Computed values

amorphous GeSe, reaction Ge-Ge + HF → Ge-F + H-Ge of one molecule with one Ge-Ge bond, at one 2.5 Å bond picked for a low product, with the attacked Ge bonded to 3 Se and 1 Ge, and the leaving Ge to 4 Ge at angles of 82°, 107° and 112° to the bond | r2SCAN on r2SCAN+rVV10 geometries (remark: not checked against measurements; a learned potential made the glass) | energy of the molecule beside the bond before it reacts (relative to the free gas and the empty glass) 0.20 eV
organosilicate glass (SiCOH) with CH2 as a quarter of its bridges (modelled as Si32C16O48H32), reaction Si-C + HBr → Si-Br + H-C of one molecule with one Si-C bond, at one 1.84 Å bond picked as typical, with the attacked Si bonded to 3 O and 1 C, and the leaving C to 2 H and 2 Si at angles of 110°, 110° and 110° to the bond | PBE0-D3(BJ) on r2SCAN+rVV10 geometries (remark: not checked against measurements; the glass is a bond-switching model) | energy of the molecule beside the bond before it reacts (relative to the free gas and the empty glass) -0.55 eV
amorphous SiO2 with one OH group per six Si atoms (Si36O75H6 model), reaction Si-O + CH3OH → Si-OCH3 + H-O of one molecule with one Si-O bond, for one 1.63 Å Si–O bond chosen for its low-energy transition state, attacked Si coordinated by 4 O, leaving O by 2 Si, Si–O–Si angle 138° | r2SCAN+rVV10 (remark: not checked against measurements; the glass is a bond-switching model) | energy of the molecule beside the bond before it reacts (relative to the free gas and the empty glass) -0.65 eV
amorphous SiOCN with 11% H (modelled as Si40O40N18C10H14), reaction Si-C + H2S → Si-SH + H-C of one molecule with one Si-C bond, at one 1.88 Å bond picked as typical, with the attacked Si bonded to 2 O, 1 N and 1 C, and the leaving C to 2 H and 2 Si at angles of 106°, 106° and 129° to the bond | rev-vdW-DF2 on r2SCAN+rVV10 geometries (remark: not checked against measurements; the glass is a bond-switching model) | energy of the molecule beside the bond before it reacts (relative to the free gas and the empty glass) 0.52 eV
BPSG with an atomic ratio B:P:Si = 3:2:14 (modeled as Si28B6P4O75), reaction Si-O + H2S → Si-SH + H-O of one molecule with one Si-O bond, at one Si–O–B site with a 140° angle, chosen for a low-energy product, scissile bond 1.6 Å, 4 O on the attacked Si, 1 B and 1 Si on the leaving O | PBE0-D3(BJ) on r2SCAN+rVV10 geometries (remark: not checked against measurements; the glass is a bond-switching model) | energy of the molecule beside the bond before it reacts (relative to the free gas and the empty glass) -0.38 eV
amorphous-phase HfSiO4, reaction Si-O + H2S → Si-SH + H-O of one molecule with one Si-O bond, at a single 1.61 Å bond chosen to give a low transition state and a low product, with the attacked Si bonded to 4 O and the departing O bonded to 1 Si and 1 Hf at 137° to the bond | r2SCAN+rVV10 (remark: not checked against measurements; a learned potential made the glass; other bonds change too; the search is unsure in glasses with a metal) | energy of the molecule beside the bond before it reacts (relative to the free gas and the empty glass) -0.50 eV
amorphous-phase HfO2, reaction Hf-O + H2S → Hf-SH + H-O of one molecule with one Hf-O bond, for one representative 2.01 Å Hf–O bond, attacked Hf coordinated by 5 O, leaving O by 3 Hf, at 104° and 137° to the breaking bond | PBE0-D3(BJ) on r2SCAN+rVV10 geometries (remark: not checked against measurements; a learned potential made the glass; other bonds change too; the search is unsure in glasses with a metal) | energy of the molecule beside the bond before it reacts (relative to the free gas and the empty glass) 4.41 eV
borosilicate glass with four B to 15 Si (modelled as Si30B8O72), reaction Si-O + NH3 → Si-NH2 + H-O of one molecule with one Si-O bond, at one 1.61 Å bond picked as typical, with the attacked Si bonded to 4 O, and the leaving O to 2 Si at an angle of 153° to the bond | r2SCAN on r2SCAN+rVV10 geometries (remark: not checked against measurements; the glass is a bond-switching model; other bonds change too) | energy of the molecule beside the bond before it reacts (relative to the free gas and the empty glass) -0.46 eV
amorphous Zr2Al2O7, reaction Zr-O + H2 → Zr-H + H-O of one molecule with one Zr-O bond, at one 2.17 Å bond picked as typical, with the attacked Zr bonded to 7 O, and the leaving O to 1 Al and 2 Zr at angles of 97° and 107° to the bond | PBE0-D3(BJ) on r2SCAN+rVV10 geometries (remark: not checked against measurements; a learned potential made the glass; the search is unsure in glasses with a metal) | energy of the molecule beside the bond before it reacts (relative to the free gas and the empty glass) 0.44 eV
amorphous-phase LaAlO3, reaction Al-O + NH3 → Al-NH2 + H-O of one molecule with one Al-O bond, one representative bond, r = 1.81 Å, attacked atom Al (neighbors O ×4), leaving atom O (neighbors Al ×2, La ×2, angles to the bond 94°/97°/158°) | r2SCAN on r2SCAN+rVV10 geometries (remark: not checked against measurements; a learned potential made the glass; other bonds change too; the search is unsure in glasses with a metal) | energy of the molecule beside the bond before it reacts (relative to the free gas and the empty glass) 0.75 eV
organosilica glass (SiCOH) with equimolar CH3 and Si (model composition Si22C22O33H66), reaction Si-O + H2S → Si-SH + H-O of one molecule with one Si-O bond, for one representative 1.62 Å Si–O bond, attacked Si coordinated by 3 O and 1 C, leaving O by 2 Si, Si–O–Si angle 148° | rev-vdW-DF2 on r2SCAN+rVV10 geometries (remark: not checked against measurements; the glass is a bond-switching model) | energy of the molecule beside the bond before it reacts (relative to the free gas and the empty glass) -0.39 eV
compacted SiO2 glass, reaction Si-O + NH3 → Si-NH2 + H-O of one molecule with one Si-O bond, one typical bond, r = 1.62 Å, θ(Si–O–Si) = 137°, nearest neighbors of attacked Si: 4 O, of leaving O: 2 Si | r2SCAN on r2SCAN+rVV10 geometries (remark: not checked against measurements; the glass is a bond-switching model; other bonds change too) | energy of the molecule beside the bond before it reacts (relative to the free gas and the empty glass) 0.24 eV